Computed values

r²SCAN run on CoRu2 in P-3m1 finished: density of states within about 0.2 eV of the Fermi energy = 0.937 states/eV per atom, near-EF spin polarization = -11.33 %, highest spin magnetic moment among all atomic sites = 1.795 Bohr magnetons
LDA run on CoW7 in Im-3m finished: density of states within about 0.2 eV of the Fermi energy = 0.771 states/eV per atom, near-EF spin polarization = -14.27 %, highest spin magnetic moment among all atomic sites = 0.884 Bohr magnetons
r²SCAN run on SnRh2Li in Fm-3m finished: density of states within about 0.2 eV of the Fermi energy = 0.287 states/eV per atom, avg. Fermi velocity vF = 7.725 10⁵ m/s
SCAN run on RhRu in P-6m2 finished: density of states within about 0.2 eV of the Fermi energy = 1.033 states/eV per atom, avg. Fermi velocity vF = 4.909 10⁵ m/s, E − E(CuPt-type) = -27.22 meV/atom